| crystal | case | functional | remark | result |
|---|---|---|---|---|
| amorphous SiO2 with 4.1 OH per nm² | reaction APTES → SiC9H23NO3(H)* (in which the surface's O-H bond parts, with what it took from the surface in brackets; APTES = (3-aminopropyl)triethoxysilane), 1.45 nm² cell, gas at 10 Pa | transition-state theory on optB88-vdW//r2SCAN+rVV10 | r2SCAN+rVV10 missed its lab check on sticking probabilities; no saddle was found; one patch of a glass that a learned potential made; the product can fall back, so it assumes a further step that takes 1 s; the slab has a lower form | log10 of net reaction events per site per second at 150 °C, disregarding competing reactions 4.2; log10 of net reaction events per site per second at 250 °C, disregarding competing reactions 3.1; log10 of net reaction events per site per second at 350 °C, disregarding competing reactions -0.2; log10 of net reaction events per site per second at 450 °C, disregarding competing reactions -2.6 |
| bare TiSi2 (001) substrate (C54 phase) | C atom (bonded to H and 2 C) of intact adsorbed pyrrole, θ = 0.64 nm⁻² | r2SCAN+rVV10 | the thin slab distorts; the surface is metastable, as it has a lower form | bond distance R(C–H) 1.08 Å; C-C bond length (min) 1.34 Å; longest C-C bond distance 1.49 Å; Δz above the uppermost heavy atom of the adsorbate-free surface 2.9 Å |
| an O vacancy holding two H in amorphous In-Zn oxide (In:Zn = 2:1) | - | HISS | a learned potential made the glass; not checked against measurements | standard deviation over sites of the reaction energy per H for filling the vacancy from H2 gas, charge state 0 empty and 0 filled, Fermi level at the CBM 0.23 eV; standard deviation over sites of the reaction energy per H for filling the vacancy from H2 gas, charge state +2 empty and 0 filled, Fermi level at the CBM 0.60 eV |
| NH3 on a fluorinated β-Ga2O3(010) slab with 2.9 terminal and 8.7 bridging F per square nanometre | molecular adsorption, coverage 0.73 nm⁻² | ωB97M-V//r2SCAN+rVV10 | not checked against measurements; the surface is metastable, as it has a lower form; a bond of the surface opens | electronic adsorption energy ΔE_ads, exothermic negative -2.12 eV |
| reaction Ru(chd)(CO)3* → Ru(cyclo[CH2CHCHCHCHCH])(CO)3* + H* on Ru(0001) precovered with 10.1 O per nm² | 1.59 nm² cell, chd: 1,3-cyclohexadiene | harmonic transition-state theory on optB88-vdW//rev-vdW-DF2 | the same calculation in rev-vdW-DF2 missed its lab check on clean surfaces' barriers | lg(k_fwd/s⁻¹) at 200 °C 9.0; lg(k_fwd/s⁻¹) at 300 °C 10.4; lg(k_fwd/s⁻¹) at 400 °C 11.4; log10 of the reverse rate constant in s⁻¹ at 300 °C, per site at unit coverages 5.3; common logarithm of the reaction probability per surface collision from the gas phase at 300 °C, layer blocking not included -0.7 |
| electrochemical reduction of [As(HPO4)(OH)4]⁻(aq) to [As(HPO4)(OH)2]⁻(aq) + 2 H2O by 2 e⁻ and 2 H⁺ | ligand, in any protonation state: phosphate | PBE0-D3(BJ)/SMD//B3LYP-D4 with no outer waters | the same calculation in ωB97M-V/SMD missed its lab check; the method's mean absolute error on like measurements is 0.38 V | standard reduction potential vs. SHE 0.66 V |
| thermal ALD process for Mo3Si with MoF6 as the first precursor and SiH3N(CH3)2 as the second reactant on Si-terminated Mo3Si(110) | doses: 10 Pa for 2 s then 100 Pa for 10 s, with 5 s purges | a mean-field microkinetic model on optB88-vdW//rev-vdW-DF2 (worse than guessing on published processes) | this model missed its lab check; some by-products' volatility is assumed; saturation is unsure, as dense layers rebuild the surface; self-limited growth, off the film's composition, with solid C favoured; the amount may depend on the film's assumed reach | net areal density of Mo atoms added per cycle at 200 °C 15 atoms/nm²; net areal density of Si atoms added per cycle at 200 °C 30 atoms/nm²; net areal density of Mo atoms added per cycle at 300 °C 15 atoms/nm²; net areal density of Si atoms added per cycle at 300 °C 31 atoms/nm²; net areal density of Mo atoms added per cycle at 400 °C 13 atoms/nm²; net areal density of Si atoms added per cycle at 400 °C 26 atoms/nm² |
| C2H4-covered Ir(111) | lateral cell area: 1.03 nm² | RPBE//rev-vdW-DF2 | at best metastable in rev-vdW-DF2; a forced packing, past saturation | average adsorption energy per adsorbate at a coverage of 8.7 nm⁻² (negative if bound) 1.65 eV |
| a-Si3N4 slab terminated by NH2 (4.3 nm⁻²) and NH (4.3 nm⁻²) | reaction triazole → C2H2N3* + H* (by N-H scission, opening one of the surface's Si-N bonds; triazole = 1,2,4-triazole), slab cell with a surface area of 1.16 nm² | rev-vdW-DF2//r2SCAN+rVV10 | not checked against measurements; its edge-sharing tetrahedra may be unusually reactive; one patch of a glass that a learned potential made; the slab has a lower form | reaction energy before product desorption, relative to the separated reactants -0.85 eV |
| bare TiN(100) | reaction MoCl5 → MoCl4* + Cl* at a full inhibitor layer of methanethiol (bound by MeSH → CH3S* + ½ H2; 6.2 per nm²), 1.78 nm² cell, gas at 10 Pa | transition-state theory on rev-vdW-DF2//r2SCAN+rVV10 | not checked against measurements; from a constrained structure, not a true saddle; its electronic state is in doubt; the adsorbed precursor is ionized, so this holds only at about one per cell; the rate leaves out the wait in a deeper state, so may be far too fast; the top may be a constrained point on the way into the layer; with estimated vibrations | activation energy of the reaction from the adsorbed state, from the local Arrhenius slope at 400 °C 0.41 eV; log10 of the rate constant from the adsorbed state in s⁻¹ at 400 °C 9.1; log10 of the gross forward rate per site in s⁻¹ at 400 °C, not corrected for the reverse reaction 3.6 |
| breakup of the free negative ion MnO3⁻ into MnO2 and O⁻ fragments | - | ωB97M-V//ωB97X-D3(BJ) | not checked against measurements; unsure, as CCSD(T) disagrees; the double hybrid and the other functionals disagree | dissociation energy (T = 0 K) 5.81 eV |
| an isolated pair of neutral Co and Cd atoms | lowest electronic state found, spin-unrestricted | scalar-relativistic r2SCAN | - | ⟨S²⟩ value at R = 2.2 Å 3.80; ⟨S²⟩ value at R = 2.4 Å 3.80 |
| Si(100)-(2×1), with one F on each dimer atom | etch step (*Si)2GeF2 + HF(g) → (*Si)GeF3 + *SiH (HF breaking the Ge-Si back bond; once the site has reacted with 1 F2; Ge in place of the reacting Si atom), 1.18 nm² cell | transition-state theory on HSE06-D3(BJ)//r2SCAN+rVV10 | r2SCAN+rVV10 missed its lab check on barriers | log10 of the rate per vacant site in s⁻¹ for barrier crossing from the gas phase, 1 Torr and 25 °C -23.5; log10 of the rate per vacant site in s⁻¹ for barrier crossing from the gas phase, 1 Torr and 250 °C -12.2; log10 of the rate per vacant site in s⁻¹ for barrier crossing from the gas phase, 1 Torr and 600 °C -6.1; log10 of the surface reaction rate constant in s⁻¹ at 25 °C, from the adsorbed state -17.8; log10 of the surface reaction rate constant in s⁻¹ at 250 °C, from the adsorbed state -4.9 |
| O vacancy defect near the interface of an amorphous Al2O3 film with a β-Ga2O3(-201) substrate | 3.1 Å into the β-Ga2O3 from interface 2, at a site bonded to 3 Ga | HISS | one site in one model; a metastable level in HSE06; the same calculation in HSE06 missed its lab check | ε(+2/+1) above the β-Ga2O3 valence band maximum 4.37 eV; ε(+1/0) above the β-Ga2O3 valence band maximum 3.90 eV |
| bilayer MoSe2 (bottom)/MoSSe (top, S-Mo-Se going up) with stacking sequence AbA CaC | bottom-up stacking notation, uppercase anions, strained into a commensurate 1×1 cell | HSE06 on r2SCAN+rVV10 geometries | not checked against measurements | calculated electronic band gap 1.11 eV |
| gaseous PtH | name: platinum monohydride | ωB97X-D3(BJ) | - | Pt Hirshfeld charge 0.06 e; H Hirshfeld charge -0.06 e; Hirshfeld spin density on Pt 0.97; Hirshfeld spin density on H 0.03 |
| gas-phase reaction Al(CH3CH(CH2)CH3)2(hfac) → Al(CH3CH(CH2)CH3)2 + hfac | hfac: hexafluoroacetylacetonate | rev-vdW-DF2//PBE0-D3(BJ) | not checked against measurements | ΔH_rxn at 298 K 560.9 kJ mol⁻¹ |
| CH3CH(CH3)NCHCH3* dissociation to CH3CH(CH3)NCCH3* + H* on the NiSi(111) surface exposing both Ni and Si | - | optB88-vdW//rev-vdW-DF2 | the same calculation in rev-vdW-DF2 missed its lab check | energy barrier for the surface reaction from the adsorbed initial state 0.60 eV; transition-state level on the energy profile, with the gas-phase reactant as zero -1.62 eV |
| a-InGaZnO (In:Ga:Zn = 10:1:1) | In atom (bonded to 4 O and 1 H; to 5 O without the defect; 1.93 Å from the defect) at an O vacancy holding one H (charge +1; as H on metal; the missing O was bonded to 3 In; nearest metals In at 1.9 Å, In at 2.2 Å, In at 2.8 Å, In at 3.3 Å and In at 3.6 Å) | r²SCAN | not checked against measurements; a learned potential made the glass; without the cell's charged background, about 0.2 eV higher per unit of positive charge; with the core hole its sign may differ | In 1s binding energy shift in the initial-state approximation, relative to the In mean in the pristine film 0.33 eV; initial-state In 1s core-level shift (CLS) from the same atom's binding energy in the pristine structure 0.60 eV |
| amorphous In-Ga-Zn oxide (In:Ga:Zn = 1:3:6) | O atom (bonded to 2 Ga and 2 Zn; 3.80 Å from the defect) at interstitial H (charge -1; as H on metal; nearest metals Ga at 1.7 Å, Zn at 1.8 Å, Ga at 2.2 Å, Ga at 2.6 Å and In at 3.5 Å) | LAK on r2SCAN geometries | such values missed their lab check; a learned potential made the glass; usually not the lowest form at this charge | ¹⁷O quadrupolar coupling constant C_Q 3.53 MHz |
| rock salt Al0.67Sc0.33N with La on 16.7% of the cation sites | stress-free, one quasi-random Al24Sc16La8N48 cell | r2SCAN+rVV10 | this method missed its lab check | energy relative to the wurtzite phase 198.2 meV per formula unit |
| 1T-TiS2 monolayer, free-standing, with adjacent upper-face and lower-face S vacancies at minimum separation and one Sn atom | transition state for permeation through the layer | r2SCAN+rVV10 | - | deformation energy, E_def, of the 2D sheet 1.98 eV |
| the gas-phase reaction Ag(acnac) → Ag + acnac | acnac: 4-methylamino-3-penten-2-onato | CCSD(T)//PBE0-D3(BJ) | not checked against measurements | BDE at 298 K 223.0 kJ mol⁻¹ |
| formation of SiF3(OH) and SiH3(CH2SiH3) from SiF3(CH(SiH3)2) and H2O in aqueous solution | un-ionized molecules at 1 M in pure water, without explicit solvation | DLPNO-CCSD(T)/CBS//B3LYP-D4 plus ωB97M-V/SMD solvation | checked against only a few measurements | free-energy change ΔG from reactants to products at 25 °C -85.4 kJ mol⁻¹ |
| a single Rh adatom on Mo(100) | - | r2SCAN+rVV10 | this method missed its lab check on barriers; probably depends on the cell's size; the slab's magnetism may be an artefact | activation energy for adatom exchange with a surface atom 1.117 eV |
| single gas-phase pair of neutral Be and Sr atoms | lowest state found, E(AB) − E(A) − E(B) | scalar-relativistic PBE0 | not checked against measurements | interaction energy ΔE_int at 1.4 Å 10.25 eV; interaction energy ΔE_int at 1.5 Å 7.736 eV; interaction energy ΔE_int at 1.6 Å 5.993 eV; interaction energy ΔE_int at 1.8 Å 3.733 eV; interaction energy ΔE_int at 2 Å 2.371 eV; interaction energy ΔE_int at 2.2 Å 1.560 eV |
| surface-chlorinated α-Al2O3(0001) with terminal Cl and bridging OH coverages of 5.1 and 5.1 nm⁻², respectively | etch step *AlCl + *O + HF(g) + H2O(g) → *AlCl-F + *O-H + H2O(g) (HF splitting its H-F bond over AlCl and O, with H2O as the proton's relay), 1.37 nm² slab model | RPBE//r2SCAN+rVV10 | not checked against measurements | pre-reaction coadsorption energy of the two molecules (negative values indicate binding) -0.33 eV; ΔE_rxn with reactants and products at infinite separation 0.02 eV; reaction energy ΔEr (free reactants to adsorbed products, desorption excluded) -0.37 eV; E_des of the gaseous product 0.38 eV |
| a-InGaZnO4 | O atom (bonded to 3 In at 2.08 to 2.14 Å), defect-free, melt-quenched sample 4 | r2SCAN with semicore states | such values missed their lab check; a learned potential made the glass | ¹⁷O quadrupolar coupling constant C_Q 4.60 MHz |
| aqueous complex formation ([Mg(H2O)6]^2+ + C2H6O7P2^2- = [Mg(C2H6O7P2)(H2O)4] + 2 H2O) | ligand, in any protonation state: 1-hydroxyethane-1,1-diphosphonate | LC-ωPBE-D3(BJ)/SMD//B3LYP-D4 with no outer waters | the same calculation in ωB97M-V/SMD missed its lab check; the method's mean absolute error on like measurements is 8.8 log units | log10 of the stability constant at 25 °C 13.7 |
| gas-phase reaction SiHCl3 + HF → SiFCl3 + H2 | - | CCSD(T)//PBE0-D3(BJ) | - | heat of reaction at 298 K (ΔH, negative if exothermic) -126.4 kJ mol⁻¹ |
| monoclinic HfO2 | hafnium-site nickel, q = +1, S = 1/2, approximately C1 symmetry | HSE06 | a lower, rearranged state exists; the ground state is unsure | spin population summed over all Hf atoms -0.02 electrons; spin population summed over all Ni atoms -0.05 electrons; spin population summed over all O atoms 1.07 electrons |
| *SiBr2Cl → *SiBrCl + *Br on NbSi2(10-12) (Si-terminated) | - | rev-vdW-DF2 | this method missed its lab check | energy barrier for the surface reaction from the adsorbed initial state 0.16 eV |